DFT results

Zr2InTe4 (P2/m), Vac_Te migration, path: the easiest that leads in all three directions
functional: r²SCAN+rVV10 on a learned potential's paths
migration barrier in all three directions: 2.77 eV

ordered Ba0.75Sr0.25S (P4/mmm), (111) face, BaS-terminated, with SrS beneath, from the bulk band edges
functional: r²SCAN+rVV10
ionization potential: 4.64 eV